HBr-induced splitting of In(OH)2(H2O)-SbH2 (InSb model cluster) at its In–Sb bond under aqueous conditions, 3 further explicit waters, etchant at 1 mol/L, its parts already together, direct path with no adduct | LC-ωPBE-D3(BJ)/SMD//B3LYP-D4 (remark: this method missed its lab check; the change with temperature is unreliable; a lower path may exist; the metal has fewer neighbors than in many solids, so may react far more easily than its film; the metal may hold too few waters; ωB97M-V's barriers on metals are below measured ones) | log10 of the Eyring rate per bond in s⁻¹ (80 °C, 1 mol/L of preassociated etchant) -7.0
low-density amorphous InGaZnO4 (4.75 g/cm³), O atom (neighbours Ga at 1.80 Å (which has 4 O), Zn at 1.90 Å (4 O), Zn at 2.01 Å (4 O); 1.72 Å from the defect) at an O vacancy (charge +2; the missing O was bonded to 1 In, 1 Ga and 1 Zn; nearest metals Zn at 1.7 Å, In at 2.3 Å, Ga at 2.3 Å, Ga at 3.3 Å and Zn at 3.5 Å) | HSE06 ΔSCF on r2SCAN geometries (remark: not checked against measurements; a learned potential made the glass; without the cell's charged background, about 0.2 eV higher per unit of positive charge) | core-level O 1s binding-energy shift (relative to its element's mean in the defect-free film) 0.70 eV
a free-standing (110) film of 6 cation layers cut from tetragonal (P42/nmc) HfO2, indexed on a 3.6 × 3.6 × 5.2 Å cell, at -3% biaxial strain, bare | r2SCAN+rVV10 (remark: this method missed its lab check; it may have no barrier to the lower form; only metastable) | change from the bulk in the spacing between cation layers 1 and 2 (counted from the surface, mean of both faces) 3.0 % | change from the bulk in the spacing between cation layers 2 and 3 (counted from the surface, mean of both faces) 1.2 % | change from the bulk in the spacing between cation layers 3 and 4 (counted from the surface, mean of both faces) 0.5 %
tin–bismuth neutral-atom pair in isolation, lowest electronic state found, spin-unrestricted | scalar-relativistic r2SCAN | expectation value of S² (1.5 Å apart) 0.76 | expectation value of S² (1.6 Å apart) 0.76 | expectation value of S² (1.8 Å apart) 0.76 | expectation value of S² (2 Å apart) 0.76 | expectation value of S² (2.2 Å apart) 0.76 | expectation value of S² (2.4 Å apart) 0.76
slab model of the monoclinic Hf0.5Zr0.5O2 (-101) surface (P21/c, free-standing, 8 cation layers), Hf and Zr in alternate planes, with 1 × (O replaced by 2 Cl) on each face per 35 Å² cell | one-shot HSE06 on r2SCAN+rVV10 orbitals and geometries (remark: this method missed its lab check; the k-mesh can miss a band edge) | ionisation energy (from the bulk band edge, mean of both faces) 9.73 eV
(2×1)-reconstructed Si(100) surface with each dimer atom capped by a single H, etch step (*Si)2(*SiH)SiH + HCl(g) → (*Si)2SiHCl + *SiH2 (HCl breaking the Si-Si dimer bond; doped with As; As in place of a subsurface Si, two bonds from the site), 1.18 nm² cell | r2SCAN+rVV10 (remark: this method missed its lab check on barriers; a state is metallic, and so sensitive to the k-mesh; for very heavy doping, and the dopant's effect is uncertain by about 0.1 eV) | activation barrier (from the adsorbed state) 1.20 eV | transition-state energy (relative to the separated reactants) 1.05 eV | reverse barrier 1.88 eV | overall barrier (largest rise from any state to a later one) 1.20 eV
atomic H adsorbed on Ru(0001) precovered with 6.9 CH3 per nm², 1.02 nm² cell | rev-vdW-DF2 | shortest bond from adsorbate H to surface Ru 1.86 Å
GaN [P63mc], wurtzite structure, under a constant hydrostatic pressure of 8 GPa, in tension along [0001], other stresses relaxed, stress and strain counted from the hydrostatic state | r2SCAN (remark: on a k-mesh that may miss the band edges) | computed band gap (at 0% tensile strain) 2.57 eV | computed band gap (at 1% tensile strain) 2.48 eV | computed band gap (at 2.5% tensile strain) 2.33 eV | computed band gap (at 5% tensile strain) 2.04 eV | computed band gap (at 7.5% tensile strain) 1.72 eV | computed band gap (at 10% tensile strain) 1.39 eV
Mo3Al8 [C2/m], stoichiometric crystal, cell with β = 101° | RPBE + transition-state theory with r2SCAN vibrations (remark: the same calculation in r2SCAN missed its lab check on diffusion in compounds; a lower path may exist) | Arrhenius activation energy at 300 °C of the net-transport (not tracer) diffusivity of Mo (along a) 4.66 eV | log10 of the net-transport (not tracer) diffusivity of Mo in cm²/s at 100 °C (along a) -62.0 | log10 of the net-transport (not tracer) diffusivity of Mo in cm²/s at 300 °C (along a) -40.0 | log10 of the net-transport (not tracer) diffusivity of Mo in cm²/s at 400 °C (along a) -33.9
the gas-phase oxidative addition Ir(C2H4)Cp + H2O → IrH(C2H4)Cp(OH) | PW6B95-D3(BJ)//ωB97X-D3(BJ) (remark: the same calculation in ωB97M-V missed its lab check on activation energies) | activation enthalpy at 298 K (from separated reactants, singlet path) 10.7 kJ/mol
amorphous indium gallium zinc oxide with an atomic ratio of In:Ga:Zn = 3:1:2, O atom (bonded to 1 In and 3 Zn at 1.95 to 2.25 Å), defect-free, quenched sample 1 | LAK on r2SCAN geometries (remark: such values missed their lab check; a learned potential made the glass) | quadrupole coupling C_Q of ¹⁷O 1.43 MHz
amorphous Al2O3 with 7.2 OH groups/nm², Al atom (bonded to 2 C and Cl, and to O of the surface) of intact adsorbed AlMe2Cl, coverage 0.90 per nm² | HSE06 ΔSCF on r2SCAN+rVV10 geometries (remark: its lab check passed, but had no case like this; one small patch, and a learned potential made the glass; the surface is metastable, as it has a lower form; its calibration, in a metal, may not carry over; a bond of the surface opens) | core-level Al 2p3/2 binding energy (from the vacuum level of the adsorbate-free surface, calibrated to one measured line) 78.41 eV
clean Si-Co-Si trilayer-terminated CoSi2(111), surface Co atom (bonded to 7 Si, and to Cl of the adsorbate; 0.5 Å below the adsorbate-free surface's top heavy atom) beside reacted Si2Cl6 (split into Cl5Si2 (on Co) and Cl (on Co and Si)), coverage 0.91 per nm² | PBEsol ΔSCF on r2SCAN+rVV10 geometries (remark: its lab check passed, but had no case like this; its calibration, in a metal, may not carry over; other products may be lower) | core-level Co 2p3/2 binding energy (from the Fermi level, calibrated to one measured line) 778.31 eV
diamond (C), native carbon interstitial next to a native carbon interstitial, charge +1, C2h symmetry, atom: one of the defect's two C, with 3 C as neighbours | r2SCAN (remark: the defect has a further local mode, which wasn't calculated) | single-atom (Einstein) wavenumber (stiffest axis, with all other atoms held) 1616 cm-1 | single-atom (Einstein) wavenumber (middle axis, with all other atoms held) 1356 cm-1 | single-atom (Einstein) wavenumber (softest axis, with all other atoms held) 652 cm-1
silanol-terminated SiO2(101) in the α-cristobalite structure, αOH = 4.9 OH/nm² (single silanols only), reaction O-WCl4* + GeH4 → O-WHCl3* + GeH3Cl (ligand swap with a co-reactant; following O-H* + WCl5 → O-WCl4* + HCl; the grafted W is bonded to one O and one OH of the surface), 1.63 nm² cell | transition-state theory on HSE06-D3(BJ)//r2SCAN+rVV10 (remark: not checked against measurements) | log10 of the rate constant of crossing the barrier in s⁻¹ (from the adsorbed state, 300 °C) 4.2 | log10 of the rate constant of crossing the barrier in s⁻¹ (from the adsorbed state, 400 °C) 5.4
Si-Ge bond oxidation in an aqueous medium with H2O2 as the oxidizing agent (SiGe represented by a Si(GeH3)2(OH)-GeH3 cluster), 3 further explicit waters, etchant at 1 mol/L, multistep oxidation | ωB97M-V/SMD//B3LYP-D4 (remark: this method missed its lab check) | electronic energy of the product complex relative to the separated reactants -493.6 kJ/mol
aqueous oxidation of the Si-Si bond of SiH(OSiH3)2-SiH3 (a cluster model of silicon's native oxide) by peracetic acid, 3 further explicit waters, etchant at 1 mol/L, multistep oxidation | r2SCAN-D4/SMD//B3LYP-D4 (remark: this method missed its lab check) | Gibbs energy of the reactant complex relative to the separated reactants (25 °C) 27.9 kJ/mol | Gibbs energy of the first transition state relative to the separated reactants (Si-O forms and 2 H transfers, 25 °C) 52.7 kJ/mol | Gibbs energy of the intermediate relative to the separated reactants (adduct, 25 °C) 52.0 kJ/mol | Gibbs energy of the second transition state relative to the separated reactants (Si-O forms, Si-Si breaks, O-O breaks and 2 H transfers, 25 °C) 41.3 kJ/mol | Gibbs energy of the product complex relative to the separated reactants (25 °C) -516.5 kJ/mol
a 4-atom Au cluster on bare θ-TaN(0001), ending in Ta, lowest form found, unreacted with the surface | PBEsol (remark: the same calculation in r2SCAN+rVV10 missed its lab check) | binding energy per atom against isolated adatoms (positive if bound) -0.01 eV | energy to detach one atom as an isolated adatom -0.02 eV | energy per atom relative to the bulk metal -0.87 eV | binding energy per atom against free atoms (positive if bound) 4.60 eV | energy to split into adsorbed clusters of 2 and 2 atoms 0.03 eV
the gas-phase reaction Ga(NHMe)3 → GaH(NHMe)2 + HN=CH2 | transition-state theory on ωB97M(2)//PBE0-D3(BJ) (remark: not checked against measurements) | log10 of the high-pressure rate constant in s⁻¹ (200 °C) -10.0 | log10 of the high-pressure rate constant in s⁻¹ (300 °C) -6.0 | log10 of the high-pressure rate constant in s⁻¹ (400 °C) -3.2
NH2/H-terminated AlN(10-10) (one NH2 on each surface Al, one H on each surface N), band of the wag of NH2 bonded to Al and Hf (mixed with the twist of NH2 bonded to Al and Hf; one mode per cell) at the reacting site after the step N-H* + Hf(NMe2)4 → N-Hf(NMe2)3* + HNMe2, 0.9 nm² cell | PBEsol (remark: not checked against measurements; the product may have lower forms; rough, from few k-points) | infrared intensity (per cell, summed over both in-plane directions) 79 km/mol
gas-phase dissociation SbH2(vinyl)⁻ → SbH2 + C2H3⁻ | ωB97M-V//ωB97X-D3(BJ) (remark: not checked against measurements; the ion is at best metastable) | dissociation energy at 0 K 1.49 eV
Σ41 (540)[001] symmetric tilt grain boundary in fcc Al | r2SCAN | shortest Al-Al distance 2.54 Å
bare Ir(111), Al atom (in AlCl2; bonded to 2 Cl, and to 3 Ir of the surface) of the adsorbed product of the step AlCl3 → AlCl2* + Cl*, coverage 0.98 per nm² | PBEsol ΔSCF on r2SCAN+rVV10 geometries (remark: its lab check passed, but had no case like this; its calibration, in a metal, may not carry over; the product may have lower forms) | core-level Al 2p3/2 binding energy (from the Fermi level, calibrated to one measured line) 73.02 eV
interstitial carbon at the asymmetric 48.9° Σ51 boundary (1 -4 0)/(-10 -2 7) in body-centred cubic molybdenum, site ranked 104 of 123 from the most stable by a learned potential, 0.81 solute atoms per nm² | LAK + Landauer transport (remark: the same calculation in r2SCAN missed its lab check on pure metals' clean boundaries) | specific resistance added to the clean boundary's -0.006 fΩ m² | specific resistance 1.06 fΩ m² | mean electron reflection probability (incident from the (1 -4 0) grain) 56.4 % | mean electron reflection probability (incident from the (-10 -2 7) grain) 54.3 % | Landauer conductance per area 0.5219 ×10¹⁵ S/m²